r2SCAN+rVV10 shifted to the HSE06 gap gives C14H18Fe in P-1, #2 an index of refraction at 589 nm along a principal axis tilted 8° from b of 1.78, an index of refraction at 589 nm almost perpendicular to the ab-plane of 1.89 and a refractive index at 589 nm nearly normal to the bc plane of 1.92.